First-principles data

SrCeNi₂Ge₄ (Amm2) by r2SCAN -> resistivity times mean free path along worst axis 32.9 ×10⁻¹⁶ Ω m²
CuMgPdO₄ (Imma) by r2SCAN+U -> quadrupole coupling size (Mg) 1.36 MHz, highest NQR line (Mg) 0.407 MHz
CoNi₁₂Al₃ (P4/mmm) by r2SCAN -> resistivity times mean free path along worst axis 20.2 ×10⁻¹⁶ Ω m², spin polarisation of current 34 %
Mg₂Rh₂B (Cmmm) by r2SCAN -> states at the Fermi level per eV per atom of its element (Rh 4d) 0.23, states at the Fermi level per eV per atom of its element (B 2p) 0.14
tetragonal BaSnF₄ by r2SCAN+rVV10 -> elastic constant (C11) 109 GPa, elastic constant (C12) -0.3 GPa, elastic constant (C13) 25.3 GPa, elastic constant (C33) 35.6 GPa, elastic constant (C44) 18.6 GPa, elastic constant (C66) 15.2 GPa
Li₂SrGeO₂S₂ (C2) by r2SCAN -> quadrupole coupling size (Sr) 72.8 MHz, highest NQR line (Sr) 12.0 MHz, field gradient Vzz (Ge) 5.43 ×10²¹ V/m², field gradient's asymmetry (Ge) 0.83, quadrupole coupling size (Ge) 25.7 MHz, highest NQR line (Ge) 4.04 MHz
Sr₃Np₂PuN₆ (C2/m) by r2SCAN -> energy of formation -1.36 eV/atom
huntite-type ErFe₃(BO₃)₄ (R32) by r2SCAN+U shifted to the HSE06 gap -> refractive index at 589 nm (across c) 2.00, refractive index at 589 nm (along c) 1.91
Li₄HfVO₆ (C2) by r2SCAN+U -> hole mass (along b) 16 m_e
Sr₃SnS₄ (Pmm2) by r2SCAN+rVV10 -> elastic constant (C44) 18.0 GPa, elastic constant (C55) 49.8 GPa, elastic constant (C66) 21.1 GPa
Sr3Au4Si4 (Immm) by r2SCAN -> elastic constant (C44) 38.3 GPa, elastic constant (C55) 40.4 GPa, elastic constant (C66) 30.5 GPa
KSr2PuO6 (P21/c) by r2SCAN -> electron mass (at 14° from a) 20 m_e, electron mass (along b) 47 m_e
HfTiAg (P4/nmm) by r2SCAN -> net moment 0.00 μB/atom
PbUV₂O₉ (P2₁/c) by r2SCAN -> volume 15.2 Å³/atom
Sc₂HfAuN (P4/mmm) by r2SCAN -> interband ε2 (3 eV) 8.9, interband ε2 (5 eV) 8.0
Rb₂Hg(CN)₄ (Fd3̄m) by HSE06 -> calculated least direct gap 7.49 eV, calculated band gap with spin-orbit coupling 7.41 eV, calculated least direct gap with spin-orbit coupling 7.46 eV
BaSrYNbO₆ (P222) by HSE06 -> calculated least direct gap 4.58 eV, calculated band gap with spin-orbit coupling 4.57 eV
Y₈Sn₃BiTe₄ (R3̄m), 119Sn Mössbauer spectrum by r2SCAN+rVV10 -> isomer shift against CaSnO3 or SnO2 (Sn) 1.86 mm/s, quadrupole splitting (Sn) -0.11 mm/s, field gradient Vzz (Sn) 1.33 ×10²¹ V/m², field gradient's asymmetry (Sn) 0.04
HfMo₇ (Im3̄m) by r2SCAN -> states at Fermi level with spin-orbit coupling 0.48 per eV per atom
ZrAt₂Cl (Cmcm) by r2SCAN+rVV10 -> daylight through a 10 nm film 86 %, width of hyperbolic range 1.22 eV, mean interband ε2 from 800 to 2500 nm 0.90
VF₅ (Pnma) by r2SCAN+rVV10 -> hole mass (along b) 11 m_e, hole mass (along a) 14 m_e
La3PSe2 (P-3m1) by r2SCAN+rVV10 -> permittivity at 633 nm (ε1) 2.2, permittivity at 633 nm (ε2) 1.9
Sc₃Cu₃Zn₈ (Immm) by r2SCAN -> resistivity times mean free path along worst axis 14.4 ×10⁻¹⁶ Ω m²
TlHg₂PaCl₆ (Fm3̄m) by r2SCAN+rVV10 -> mean Bader basin volume (Tl) 31.5 Å³, mean Bader basin volume (Hg) 49.3 Å³, mean Bader basin volume (Pa) 17.5 Å³, mean Bader basin volume (Cl) 34.3 Å³